Sr$_{15}$CaCo$_{8}$Nb$_{8}$O$_{48}$ (space group #8) was studied in r2SCAN+U, where its formation energy equals -2.8 eV per atom.